First-principles data

With r2SCAN+rVV10, we obtain for ordered Cs0.2K0.8Br [Immm, orthorhombic] an electrons per atom (filled shells, Cs 5p) of 6.0, a band centre from the valence band top (filled shells, Cs 5p) of -6.14 eV, an electrons per atom (filled shells, K 3p) of 6.0, a band centre from the valence band top (filled shells, K 3p) of -11.55 eV, an electrons per atom (filled shells, Br 4p) of 5.8 and a band centre from the valence band top (filled shells, Br 4p) of -0.47 eV. Calculations on Ga2InAg6 [P-1, triclinic] with r2SCAN yield an electrons per atom (filled shells, Ag 4d) of 9.8, a band centre from the Fermi level (filled shells, Ag 4d) of -5.16 eV, an electrons per atom (filled shells, In 5s) of 1.2, a band centre from the Fermi level (filled shells, In 5s) of -5.84 eV, an electrons per atom (filled shells, In 5p) of 2.3 and a band centre from the Fermi level (filled shells, In 5p) of -3.75 eV. Calculations on CsTmMnTe3 [Cmcm] with r2SCAN+rVV10 yield an electrons per atom (filled shells, Cs 5p) of 6.0, a band centre from the valence band top (filled shells, Cs 5p) of -8.39 eV, an electrons per atom (filled shells, Tm 5d) of 1.9, an electrons per atom (filled shells, Mn 3d) of 5.4, a band centre from the valence band top (filled shells, Mn 3d) of -2.86 eV and an electrons per atom (filled shells, Te 5s) of 1.8. Calculations on Y2Tl3SbSe6 [C2/m, monoclinic] with r2SCAN+rVV10 yield an electrons per atom (filled shells, Sb 5p) of 2.3, an electrons per atom (filled shells, Se 4p) of 4.6 and a band centre from the valence band top (filled shells, Se 4p) of -2.63 eV. With r2SCAN, we obtain for GaIrHf [Pnma, orthorhombic] an electrons per atom (filled shells, Ga 4p) of 2.4 and a band centre from the Fermi level (filled shells, Ga 4p) of -3.81 eV. Calculations on PdPbIO6 [C2, monoclinic] with r2SCAN yield an electrons per atom (filled shells, Pb 6s) of 1.9, a band centre from the valence band top (filled shells, Pb 6s) of -6.10 eV, an electrons per atom (filled shells, Pb 6p) of 0.7, a band centre from the valence band top (filled shells, Pb 6p) of -4.55 eV, an electrons per atom (filled shells, Pd 4d) of 8.1 and a band centre from the valence band top (filled shells, Pd 4d) of -3.44 eV. Calculations on VTaBa2S6 [C2/m, monoclinic] with r2SCAN yield an electrons per atom (filled shells, Ba 5p) of 6.0, a band centre from the valence band top (filled shells, Ba 5p) of -12.79 eV, an electrons per atom (filled shells, Ta 5d) of 3.6, an electrons per atom (filled shells, V 3d) of 3.7, a band centre from the valence band top (filled shells, V 3d) of -2.16 eV and an electrons per atom (filled shells, S 3p) of 4.9. With r2SCAN, we obtain for PuLa3S4 [C2/m, monoclinic] an electrons per atom (filled shells, La 5d) of 2.1, an electrons per atom (filled shells, La 4f) of 0.2, a band centre from the Fermi level (filled shells, La 4f) of -2.52 eV, an electrons per atom (filled shells, Pu 6d) of 2.0, an electrons per atom (filled shells, Pu 5f) of 5.6 and a band centre from the Fermi level (filled shells, Pu 5f) of -0.90 eV. With r2SCAN, we obtain for InBaIO6 [P312, trigonal] an electrons per atom (filled shells, I 5p) of 1.4, a band centre from the valence band top (filled shells, I 5p) of -5.57 eV, an electrons per atom (filled shells, O 2p) of 5.0 and a band centre from the valence band top (filled shells, O 2p) of -2.00 eV. With r2SCAN+U+rVV10, we obtain for InMnIBr2 [P21/m, monoclinic] an electrons per atom (filled shells, Mn 3d) of 5.2, a band centre from the valence band top (filled shells, Mn 3d) of -4.28 eV, an electrons per atom (filled shells, In 5s) of 1.8, a band centre from the valence band top (filled shells, In 5s) of -3.21 eV, an electrons per atom (filled shells, In 5p) of 1.1 and an electrons per atom (filled shells, I 5p) of 5.4. With r2SCAN, we obtain for LaTeF [P-6m2, hexagonal] an electrons per atom (filled shells, Te 5p) of 4.5, a band centre from the valence band top (filled shells, Te 5p) of -1.62 eV, an electrons per atom (filled shells, F 2p) of 5.5 and a band centre from the valence band top (filled shells, F 2p) of -5.82 eV. With r2SCAN+rVV10, we obtain for Th5Sb4As [R-3m] an electrons per atom (filled shells, Th 6d) of 2.8, an electrons per atom (filled shells, Th 5f) of 0.5, a band centre from the Fermi level (filled shells, Th 5f) of -1.71 eV, an electrons per atom (filled shells, Sb 5s) of 1.4, a band centre from the Fermi level (filled shells, Sb 5s) of -9.68 eV and an electrons per atom (filled shells, Sb 5p) of 3.6.